step from cyclo[C(C(CH2)2)CH(O)CHC(CH2)CHCH]* and O* (initial state) to cyclo[C(C(CH2)2)CH(O)CHC(CH)CHCH]* and OH* (final state) on the Ru(0001) facet
functional: harmonic transition-state theory on optB88-vdW//rev-vdW-DF2
remark: the same calculation in rev-vdW-DF2 missed its lab check on barriers
log10 of the forward rate constant in s⁻¹ (200 °C, per site at unit coverages): -6.7
log10 of the forward rate constant in s⁻¹ (300 °C, per site at unit coverages): -3.2
log10 of the forward rate constant in s⁻¹ (400 °C, per site at unit coverages): -0.7
log10 of the backward rate constant in s⁻¹ (300 °C, per site at unit coverages): 6.6

H-transfer step from adsorbed (CH3)3CN to the Mo(111) surface, (CH3)3CN* → CH3C(CH2)(CH3)N* + H*
functional: harmonic transition-state theory on optB88-vdW//rev-vdW-DF2
remark: the same calculation in rev-vdW-DF2 missed its lab check on barriers
log10 of the forward rate constant in s⁻¹ (200 °C): 6.3
log10 of the forward rate constant in s⁻¹ (300 °C): 7.4
log10 of the forward rate constant in s⁻¹ (400 °C): 8.1
log10 of the backward rate constant in s⁻¹ (300 °C, per site at unit coverages): 5.1